Crystal, Space group, Theory, Bulk modulus [GPa]
Li-Y-Pt compound Li3YPt2, "C2/m, monoclinic", DFT (r2SCAN), 62
Sc2SbTe, P63/mmc, DFT (r2SCAN), 69
Li-Mg compound Li4Mg, "R-3m, rhombohedral", r²SCAN+rVV10, 18
cadmium beryllium niobium oxide (Cd15Be8NbO24), "P1, triclinic", DFT (r2SCAN), 110
Bi7O5F11, C2, DFT (r2SCAN), 66
Cs4SiTe4, P-43n, r²SCAN+rVV10, 15
zirconium niobium carbide (Zr4NbC5), "I4/mmm, tetragonal", DFT (r2SCAN), 245
Sc-Ni-In compound Sc4Ni2In5, "Pbam, orthorhombic", DFT (r2SCAN), 83